Calculated properties

* Bi on Ru's site in amorphous Ru72B28, mean over sites: RPBE on r2SCAN geometries (remark: the same calculation in r2SCAN missed its lab check; a learned potential made the glass; other atoms move most in some hops; some hops end in hardly any well; some hops differ from the host atom's; only 1 site gave a value; sites were chosen for an easy hop of the host's atom) activation energy of the vacancy hop relative to Ru's own (barrier difference less binding) -1.89 eV
* Ge_Ru substitutional defect in amorphous Ru50Ti50, mean of the per-site values: DFT (r2SCAN) (remark: this method missed its lab check; a learned potential made the glass; sites were chosen for an easy hop of the host's atom) activation energy of the vacancy hop relative to Ru's own (barrier difference less binding) -0.27 eV
* Si_Ru substitutional defect in amorphous Ru50Ti50, mean of the per-site values: RPBE on r2SCAN geometries (remark: the same calculation in r2SCAN missed its lab check; a learned potential made the glass; sites were chosen for an easy hop of the host's atom) activation energy of the vacancy hop relative to Ru's own (barrier difference less binding) -0.03 eV
* B_Ru substitutional defect in amorphous Ru80P20, mean of the per-site values: RPBE on r2SCAN geometries (remark: the same calculation in r2SCAN missed its lab check; a learned potential made the glass; some hops differ from the host atom's; sites were chosen for an easy hop of the host's atom) activation energy of the vacancy hop relative to Ru's own (barrier difference less binding) 0.08 eV
* Ru-site V in amorphous Ru46W28N26, mean of the per-site values: DFT (r2SCAN) (remark: not checked against measurements; a learned potential made the glass; other atoms move most in some hops; some hops don't start from their lowest state; some hops differ from the host atom's; only 2 sites gave a value; sites were chosen for an easy hop of the host's atom) activation energy of the vacancy hop relative to Ru's own (barrier difference less binding) -0.67 eV